Calculated properties

PBE gives Zn4SiGe3N8 (P1) an a-axis lattice constant of 5.469 Å, a unit cell dimension b of 5.504 Å, a lattice parameter c of 6.402 Å, a crystallographic density D_x of 5.340 g/cm³ and a mean nearest-neighbour distance of 1.873 Å.
PBEsol gives Ti2ZrPb3O9 (Pm) (-0.5% uniaxial strain parallel to [010]) an a-axis lattice constant of 5.814 Å, a unit cell dimension b of 3.940 Å, a lattice parameter c of 8.948 Å, a crystallographic density D_x of 7.979 g/cm³, a mean nearest-neighbour distance of 2.016 Å and a minimum distance from Zr to its nearest neighbors of 1.961 Å.
PBE predicts that GeSi2O6 (C2) (-2.25% (100) biaxial strain) has an a-axis lattice constant of 8.930 Å, a unit cell dimension b of 4.887 Å, a lattice parameter c of 5.460 Å, a crystallographic density D_x of 3.133 g/cm³, a mean nearest-neighbour distance of 1.654 Å and a minimum distance from Si to its nearest neighbors of 1.637 Å.
PBE gives Ga2Mn2Ca3 (Pbcm) an a-axis lattice constant of 6.022 Å, a unit cell dimension b of 8.120 Å and a lattice parameter c of 13.63 Å.